DFT results

Formula & Case & Functional & Remark & Solution energy (taking up bixbyite Gd2O3 and giving off monoclinic ZrO2) [eV per Gd] \\
\hline
free-standing (111) slab of polar orthorhombic (Pca21) ZrO$_2$ with 6 cation layers & P along c, +P face capped with 1 OH⁻ and −P face with 1 H⁺, 2 Gd substituting Zr plus 1 O vacancy per 46 Å² cell, dopants at the film center & PBEsol on r2SCAN+rVV10 geometries & not checked against measurements; the doped film is only metastable & 0.115 \\